Simulation summary

r2SCAN+rVV10 with HSE06 band edges gives a missing Sb atom in magnesium tin antimonide (MgSnSb2) (I-42d, tetragonal) a (1+/0) level relative to the valence band maximum of 0.13 eV, a (1+/0) level's depth below the conduction band minimum of 0.90 eV, a (0/1-) level relative to the valence band maximum of 0.35 eV and a (0/1-) level's depth below the conduction band minimum of 0.67 eV. r2SCAN with HSE06 band edges gives Er on the As site in Ga2Al2As2O9 (Pbam, orthorhombic) (remark: 4f levels left out) a (1+/0) level relative to the valence band maximum of 0.88 eV, a (1+/0) level's depth below the conduction band minimum of 4.12 eV, a (0/2-) level relative to the valence band maximum of 4.26 eV and a (0/2-) level's depth below the conduction band minimum of 0.74 eV. HSE06 hybrid DFT gives Al on the Hf site in rubidium hafnium fluoride (RbHfF5) (Cmce, orthorhombic) a (0/1-) level relative to the valence band maximum of 1.61 eV and a (0/1-) level's depth below the conduction band minimum of 7.51 eV. r2SCAN meta-GGA predicts that S on O's site in alpha-quartz GeO2 (P3121) has a (1+/0) level relative to the valence band maximum of 0.80 eV. r2SCAN meta-GGA predicts that a defect pair of La on the Hf site and a missing O atom in hafnium zirconium oxide (HfZrO4) (Pc, monoclinic) (an ordered alloy) has a (2+/1+) level relative to the valence band maximum of -0.20 eV, a (1+/0) level relative to the valence band maximum of 3.13 eV, a (0/1-) level relative to the valence band maximum of 3.77 eV, a (1-/2-) level relative to the valence band maximum of 4.32 eV and a (2-/3-) level relative to the valence band maximum of 4.40 eV. r2SCAN with HSE06 band edges gives N on the O site in lanthanum gallium oxide (La3GaO6) (Cmc21, orthorhombic) (site 4a at 0 0.45 0.7) a (3+/2+) level relative to the valence band maximum of 1.29 eV, a (3+/2+) level's depth below the conduction band minimum of 4.19 eV, a (0/1-) level relative to the valence band maximum of 2.35 eV and a (0/1-) level's depth below the conduction band minimum of 3.13 eV. DD-RSH-CAM predicts that a missing N atom in rocksaline MgMoN2 has a (1+/0) level relative to the valence band maximum of 0.18 eV, a (1+/0) level's depth below the conduction band minimum of 1.08 eV, a (0/1-) level relative to the valence band maximum of 0.51 eV and a (0/1-) level's depth below the conduction band minimum of 0.75 eV. r2SCAN with HSE06 band edges predicts that a H interstitial in silver zinc gallium sulfide (AgZn3GaS5) (P1, triclinic) has a (1+/1-) level relative to the valence band maximum of 1.81 eV and a (1+/1-) level's depth below the conduction band minimum of 1.05 eV. r2SCAN+rVV10 with HSE06 band edges predicts that a H interstitial in lithium thallium titanium sulfide (Li3TlTiS4) (P-43m, cubic) has a (1+/1-) level relative to the valence band maximum of 2.33 eV and a (1+/1-) level's depth below the conduction band minimum of 1.27 eV. HSE06 hybrid DFT gives a missing S atom in cubic AgIn5S8 (site 16e at 0.87 0.87 0.87) (remark: further charges may be stable) a (2+/1+) level relative to the valence band maximum of 0.90 eV, a (2+/1+) level's depth below the conduction band minimum of 0.05 eV, a (1+/0) level relative to the valence band maximum of 0.94 eV and a (1+/0) level's depth below the conduction band minimum of 0.01 eV. r2SCAN with HSE06 band edges gives S on the F site in LiSbF6 (R-3, rhombohedral) (remark: further charges may be stable) a (0/1-) level relative to the valence band maximum of 5.92 eV and a (0/1-) level's depth below the conduction band minimum of 1.84 eV. r2SCAN with HSE06 band edges gives Ga vacancy in Ga4AsP3 (P-43m) (remark: further charges may be stable) a (3+/1+) level relative to the valence band maximum of 0.26 eV, a (3+/1+) level's depth below the conduction band minimum of 1.68 eV, a (1+/2-) level relative to the valence band maximum of 0.77 eV, a (1+/2-) level's depth below the conduction band minimum of 1.17 eV, a (2-/3-) level relative to the valence band maximum of 1.07 eV and a (2-/3-) level's depth below the conduction band minimum of 0.87 eV. HSE06 hybrid DFT gives a defect pair of La on the Hf site and Mg on the Hf site in ferroelectric orthorhombic HfO2 a (0/1-) level relative to the valence band maximum of 0.95 eV, a (0/1-) level's depth below the conduction band minimum of 5.13 eV, a (1-/3-) level relative to the valence band maximum of 1.75 eV and a (1-/3-) level's depth below the conduction band minimum of 4.34 eV. DD-RSH-CAM gives a missing O atom in RuC4O4 (Ibam, orthorhombic) (site 8j at 0.09 0.4 0) a (0/1-) level relative to the valence band maximum of 1.81 eV, a (0/1-) level's depth below the conduction band minimum of 2.50 eV, a (1-/2-) level relative to the valence band maximum of 2.40 eV and a (1-/2-) level's depth below the conduction band minimum of 1.91 eV. r2SCAN meta-GGA predicts that a defect pair of Mg on the Si site and Sn on the Si site in low quartz (SiO2) (remark: the host may rearrange around Mg_Si–Sn_Si(+2); the host may rearrange around Mg_Si–Sn_Si(0)) has a (2+/0) level relative to the valence band maximum of -0.59 eV. r2SCAN with HSE06 band edges predicts that a Ge antisite on the Zn site in wurtzite-stannite Cu2ZnGeS4 (remark: further charges may be stable) has a (2+/1+) level relative to the valence band maximum of 0.33 eV, a (2+/1+) level's depth below the conduction band minimum of 1.44 eV, a (1+/0) level relative to the valence band maximum of 0.52 eV and a (1+/0) level's depth below the conduction band minimum of 1.25 eV. DD-RSH-CAM predicts that Li on the Mg site in olivine-type Mg2GeSe4 (site 4c at 0.23 0.25 0.5) has a (1+/1-) level relative to the valence band maximum of 0.74 eV and a (1+/1-) level's depth below the conduction band minimum of 2.19 eV. DD-RSH-CAM gives W on Ta's site in Ca2Ta2O7 (C2/m) a (1+/0) level relative to the valence band maximum of 5.13 eV, a (1+/0) level's depth below the conduction band minimum of 3.25 eV, a (0/1-) level relative to the valence band maximum of 7.01 eV, a (0/1-) level's depth below the conduction band minimum of 1.37 eV, a (1-/2-) level relative to the valence band maximum of 7.02 eV and a (1-/2-) level's depth below the conduction band minimum of 1.36 eV. HSE06 hybrid DFT gives a Mg antisite on the W site in tetragonal Sr2MgWO6 a (1-/3-) level relative to the valence band maximum of 1.64 eV, a (1-/3-) level's depth below the conduction band minimum of 2.82 eV, a (3-/4-) level relative to the valence band maximum of 2.00 eV and a (3-/4-) level's depth below the conduction band minimum of 2.46 eV. HSE06 hybrid DFT predicts that a defect pair of N on the P site and O on the P site in 3C-GaP has a (1+/0) level relative to the valence band maximum of 1.30 eV, a (1+/0) level's depth below the conduction band minimum of 0.94 eV, a (0/1-) level relative to the valence band maximum of 1.39 eV and a (0/1-) level's depth below the conduction band minimum of 0.84 eV. r2SCAN with HSE06 band edges gives Zr on the Lu site in lutetium tungsten oxide (Lu2WO6) (P2/c, monoclinic) (site 4g at 0.3 0.32 0.92) (remark: further charges may be stable) a (1+/0) level relative to the valence band maximum of 3.74 eV and a (1+/0) level's depth below the conduction band minimum of 0.98 eV. r2SCAN with HSE06 band edges gives Cr on Mg's site in MgTa2O6 (P42/mnm) a (4+/3+) level relative to the valence band maximum of 0.46 eV, a (4+/3+) level's depth below the conduction band minimum of 3.94 eV, a (3+/2+) level relative to the valence band maximum of 0.89 eV, a (3+/2+) level's depth below the conduction band minimum of 3.52 eV, a (2+/1+) level relative to the valence band maximum of 1.24 eV and a (2+/1+) level's depth below the conduction band minimum of 3.16 eV. HSE06 hybrid DFT gives interstitial Cr in Pb2ZrTiO6 (R3m) a (5+/4+) level relative to the valence band maximum of 0.07 eV, a (5+/4+) level's depth below the conduction band minimum of 3.83 eV, a (4+/3+) level relative to the valence band maximum of 0.68 eV, a (4+/3+) level's depth below the conduction band minimum of 3.23 eV, a (3+/2+) level relative to the valence band maximum of 1.93 eV and a (3+/2+) level's depth below the conduction band minimum of 1.98 eV. r2SCAN with HSE06 band edges predicts that a missing Cd atom in cadmium zinc selenide (CdZn3Se4) (P-43m, cubic) (remark: further charges may be stable) has a (2+/0) level relative to the valence band maximum of 0.28 eV, a (2+/0) level's depth below the conduction band minimum of 1.82 eV, a (1-/2-) level relative to the valence band maximum of 1.01 eV and a (1-/2-) level's depth below the conduction band minimum of 1.08 eV.